## monoclinic HfO2 (space group P21/c), interstitial C, net spin 1 μB at charge -1 and 0 μB at charge -2, in a metastable form at charge -1
HSE06 + one-dimensional multiphonon theory results
remark: one charge is never the lowest (negative U); depends on where the coupling is taken; such values missed their lab check badly, and real capture can be far faster
electron-capture cross section of the -1 charge state at 300 K, direct multiphonon process: 5.9e-20 cm²
electron-capture cross section of the -1 charge state at 150 K, direct multiphonon process: 2.4e-21 cm²
electron-capture cross section of the -1 charge state at 450 K, direct multiphonon process: 5e-19 cm²
electron trapping coefficient at 300 K via direct multiphonon emission, trap charge state -1 prior to capture: 5.5e-13 cm³/s
activation energy of the electron capture cross-section near 300 K, charge state -1: 0.13 eV

## beta-Si3N4, substitutional sulfur on the nitrogen site, N site surrounded by 3 Si atoms averaging 1.73 Å away, m_tot(q = +1) = 0 μB, m_tot(q = 0) = 1 μB
r2SCAN + one-dimensional multiphonon theory with HSE06 coupling results
remark: one charge is never the lowest (negative U); one vibration describes it poorly; from an extrapolated curve; near or past the s-wave limit, so it only shows fast capture; such values missed their lab check badly, and real capture can be far faster
electron-capture cross section of the +1 charge state at 300 K, direct multiphonon process: 1e-13 cm²

## 4H-SiC, substitutional platinum on the silicon site, at a hexagonal (h) Si lattice site, total spin moment 2 μB in the 0 charge state and 3 μB in the -1 charge state
r2SCAN + one-dimensional multiphonon theory with HSE06 coupling results
remark: the spin is unsure; from an extrapolated curve; other routes probably dominate; such values missed their lab check badly, and real capture can be far faster
σp(T = 300 K) for direct multiphonon capture of a hole at a defect of charge -1: 2.5e-20 cm²

## GaN, lithium-vacancy pair (Li_Ga–Vac_N), total magnetization (μB): 0 for q = +1, 1 for q = 0
r2SCAN + one-dimensional multiphonon theory with HSE06 coupling results
remark: one charge is never the lowest (negative U); such values missed their lab check badly, and real capture can be far faster
electron-capture cross section of the +1 charge state at 300 K, direct multiphonon process: 4.7e-14 cm²
σp(T = 300 K) for direct multiphonon capture of a hole at a defect of charge 0: 2.8e-15 cm²

## Si, substitutional palladium atom, total magnetization (μB): 0 for q = 0, 1 for q = -1
HSE06 + one-dimensional multiphonon theory results
remark: the spin is unsure; the carrier changes its orbital on the way; from an extrapolated curve; such values missed their lab check badly, and real capture can be far faster
electron-capture cross section of the 0 charge state at 300 K, direct multiphonon process: 4.7e-17 cm²
electron-capture cross section of the 0 charge state at 150 K, direct multiphonon process: 4.5e-17 cm²
electron-capture cross section of the 0 charge state at 450 K, direct multiphonon process: 4.2e-17 cm²
electron trapping coefficient at 300 K via direct multiphonon emission, trap charge state 0 prior to capture: 9.7e-10 cm³/s
activation energy of the electron capture cross-section near 300 K, charge state 0: 0.00 eV

## InGaZnO4 (space group P2/m), Mn on Ga's site, with its cations ordered, net spin 3 μB at charge +1 and 4 μB at charge 0
DD-r2SCAN + one-dimensional multiphonon theory with HSE06 coupling results
remark: other routes probably dominate; such values missed their lab check badly, and real capture can be far faster
electron-capture cross section of the +1 charge state at 300 K, direct multiphonon process: 1.4e-18 cm²